{"formula": "tetragonal Cd2PuLaAs2O2", "sg": "P4mm, no. 99", "xc": "r²SCAN", "basal-plane hole effective mass [m_0]": 0.65, "effective hole mass along the crystallographic c axis [m_0]": 35}
{"formula": "TaNbMnRu", "sg": "P4mm", "xc": "r²SCAN", "average partial charge on tantalum by Bader partitioning [e]": 0.96, "average partial charge on niobium by Bader partitioning [e]": 0.90, "average partial charge on manganese by Bader partitioning [e]": -0.63, "average partial charge on ruthenium by Bader partitioning [e]": -1.23}
{"formula": "triclinic Cs2SbCl4F2", "sg": "P-1, no. 2", "xc": "HSE06", "maximum magnitude of the atomic-sphere moment μ(Sb) [Bohr magnetons]": 0.13, "maximum magnitude of the atomic-sphere moment μ(Cl) [Bohr magnetons]": 0.11}
{"formula": "tetragonal Al3BaSi", "sg": "I4mm, no. 107", "xc": "r²SCAN", "remark": "metallic, and in good metals electrons carry most of the heat", "carrier thermal conductivity at 300 K according to the Wiedemann–Franz law [W m⁻¹ K⁻¹]": 28, "Pugh's ratio B/G": 1.49, "longitudinal sound velocity [km/s]": 5.52, "vt [km/s]": 3.28, "Debye velocity [km/s]": 3.63, "Debye temperature θD [K]": 383, "minimum lattice thermal conductivity [W m⁻¹ K⁻¹]": 0.84}
{"formula": "tetragonal GaPtHf4", "sg": "P4/mcc, no. 124", "xc": "r²SCAN", "size of the Ga NMR quadrupolar coupling CQ [MHz]": 30.1, "highest NQR transition frequency for Ga [MHz]": 15.0}
{"formula": "monoclinic Mn8CrNb3", "sg": "Cm, no. 8", "xc": "r²SCAN", "resistivity–mean free path product along the worst axis [×10⁻¹⁶ Ω m²]": 40.3, "degree of transport spin polarisation [%]": -27}
{"formula": "tetragonal Ga4InIr3Sr2", "sg": "P-4m2, no. 115", "xc": "r²SCAN", "reflectivity at 450 nm [%]": 57, "reflectivity at 550 nm [%]": 56, "reflectivity at 633 nm [%]": 58, "reflectivity at 650 nm [%]": 59}
{"formula": "La2Ni2Al3", "sg": "C2/m", "xc": "r²SCAN", "E_f [eV per atom]": -0.54}
{"formula": "LaSn", "sg": "Cmmm", "xc": "r²SCAN", "size of the spin moment per lanthanum atom with spin-orbit interaction included [Bohr magnetons]": 0.17}
{"formula": "orthorhombic Ru3Sc2Si5", "sg": "Ibam, no. 72", "xc": "r²SCAN", "mean Bader basin volume V_Bader of Sc [Å³]": 11.0, "mean Bader basin volume V_Bader of Ru [Å³]": 19.8, "mean Bader basin volume V_Bader of Si [Å³]": 14.3}
{"formula": "Pd2Se", "sg": "C2/c", "xc": "r²SCAN", "unscreened free-carrier plasma energy ħω_p [eV]": 4.69, "lowest principal unscreened plasma frequency [eV]": 4.06, "position of the lowest plasmon resonance [eV]": 13.69, "localised surface plasmon Q factor (−ε1/ε2) for 633 nm light": 0.50, "absorptance averaged over the solar spectrum in the opaque limit [%]": 33, "visible transmittance T_vis at a film thickness of 10 nm [%]": 26}
{"formula": "tetragonal Al2Rh2NiCoTi2", "sg": "P-4m2, no. 115", "xc": "r²SCAN", "maximum integrated spin magnetization within an atomic sphere [Bohr magnetons]": 1.44}
{"formula": "orthorhombic Ni2LaGe", "sg": "Pmma, no. 51", "xc": "r²SCAN", "mean Bader basin volume V_Bader of La [Å³]": 21.9, "mean Bader basin volume V_Bader of Ni [Å³]": 13.4, "mean Bader basin volume V_Bader of Ge [Å³]": 22.7}
{"formula": "monoclinic BeEuKF6", "sg": "P21/m, no. 11", "xc": "r²SCAN", "electron effective mass mn* (density of states) [m_0]": 37, "300 K effective density of conduction-band states NC [cm^-3]": 5.6e+21, "splitting between the lowest CB and the next like-spin CB [eV]": 3.73, "E(VB) − E(VB−1) in the spin channel of the valence-band maximum [eV]": 0.01}
{"formula": "tetragonal Ag2La4N", "sg": "I4/mmm, no. 139", "xc": "r²SCAN", "magnetic moment [Bohr magnetons per atom]": 0.05}
{"formula": "hexagonal Cu6LaSr2", "sg": "P6/mmm, no. 191", "xc": "r²SCAN", "average volume per atom [Å3/atom]": 21.6}
{"formula": "C2H6TeSBr4", "sg": "P-1", "xc": "r2SCAN+rVV10", "average partial charge on carbon by Bader partitioning [e]": -0.16, "average partial charge on hydrogen by Bader partitioning [e]": 0.08, "average partial charge on tellurium by Bader partitioning [e]": 1.39, "average partial charge on sulfur by Bader partitioning [e]": 0.06, "average partial charge on bromine by Bader partitioning [e]": -0.41}
{"formula": "rhombohedral Ag3SF", "sg": "R3, no. 146", "xc": "r²SCAN", "hull distance [meV per atom]": 27, "cohesive energy per atom [eV per atom]": 3.02, "ρ [g cm⁻³]": 6.45}
{"formula": "monoclinic CoMnSi2", "sg": "P21, no. 4", "xc": "r²SCAN", "spontaneous magnetization [T]": 0.54, "spin polarization at the Fermi level [%]": -68}
{"formula": "tetragonal InBa2O3Cl", "sg": "P4/nmm, no. 129", "xc": "r²SCAN", "electron effective mass in the ab plane [m_0]": 0.32, "me* along c [m_0]": 0.74}
{"formula": "KCr5Te6Se2", "sg": "C2/m", "xc": "r2SCAN+rVV10", "spontaneous magnetization [T]": 0.49, "spin polarization at the Fermi level [%]": 93}
{"formula": "Bi2CuIrO6", "sg": "P-1", "xc": "r2SCAN+U", "size of the spin moment per copper atom with spin-orbit interaction included [Bohr magnetons]": 0.54, "total spin magnetic moment with spin-orbit coupling [μB per formula unit]": 0.11}
{"formula": "monoclinic TaCoSe2", "sg": "P21/c, no. 14", "xc": "r2SCAN+rVV10", "minimum cobalt–selenium bond distance d_min [Å]": 2.38, "minimum tantalum–selenium bond distance d_min [Å]": 2.60}
{"formula": "monoclinic C12H10Cl2N2S2", "sg": "Cc, no. 9", "xc": "r2SCAN+rVV10", "44 component of the elastic stiffness tensor in Voigt notation [GPa]": 4.4, "55 component of the elastic stiffness tensor in Voigt notation [GPa]": 4.8, "66 component of the elastic stiffness tensor in Voigt notation [GPa]": 10.7, "15 component of the elastic stiffness tensor in Voigt notation [GPa]": 1.1, "25 component of the elastic stiffness tensor in Voigt notation [GPa]": -0.6, "35 component of the elastic stiffness tensor in Voigt notation [GPa]": -1.2}
{"formula": "monoclinic PbKRbO3", "sg": "C2/c, no. 15", "xc": "r²SCAN", "46 component of the elastic stiffness tensor in Voigt notation [GPa]": -9.9}
{"formula": "cubic RuCo8Se8", "sg": "Fm-3m, no. 225", "xc": "r²SCAN", "ωp [eV]": 1.35, "rms electron group velocity at EF [×10⁵ m/s]": 1.67, "λ × ρ0 [×10⁻¹⁶ Ω m²]": 49.8}
{"formula": "monoclinic RuZnLaSrO6", "sg": "Pc, no. 7", "xc": "r²SCAN", "electric field gradient Vzz at Ru [×10²¹ V/m²]": -0.49, "Ru-site field-gradient asymmetry parameter": 0.40, "size of the Ru NMR quadrupolar coupling CQ [MHz]": 5.41, "highest NQR transition frequency for Ru [MHz]": 1.57}
{"formula": "cubic Zn2La", "sg": "Fd-3m, no. 227", "xc": "r²SCAN", "Zn–Zn nearest-neighbor distance [Å]": 2.81, "minimum lanthanum–zinc bond distance d_min [Å]": 3.29}
{"formula": "orthorhombic Sm2BaSe4", "sg": "Pnma, no. 62", "xc": "r2SCAN+rVV10", "electron effective mass mn* (density of states) [m_0]": 0.57, "300 K effective density of conduction-band states NC [cm^-3]": 1.1e+19, "energy distance from the lowest conduction band to the next [eV]": 0.22, "hole effective mass [m_0]": 0.79, "DOS effective mass m*_DOS (holes) [m_0]": 1.1, "valence band effective density of states Nv at 300 K [cm^-3]": 3.1e+19}
{"formula": "orthorhombic CuLaCaTeSe2", "sg": "Cmcm, no. 63", "xc": "r2SCAN+rVV10", "electric field gradient Vzz at Ca [×10²¹ V/m²]": -1.68, "Ca-site field-gradient asymmetry parameter": 0.23, "size of the Ca NMR quadrupolar coupling CQ [MHz]": 1.65, "highest NQR transition frequency for Ca [MHz]": 0.352, "electric field gradient Vzz at La [×10²¹ V/m²]": 4.61, "La-site field-gradient asymmetry parameter": 0.06}
{"formula": "monoclinic Tl2OHBr", "sg": "P21/m, no. 11", "xc": "r2SCAN+rVV10", "me* [m_0]": 0.31}
{"formula": "orthorhombic CuIr5Ti6", "sg": "Immm, no. 71", "xc": "r²SCAN", "CIE 1976 lightness": 75, "a* value": 3, "b* (CIELAB color)": 0.00, "CIELAB chroma C*": 3}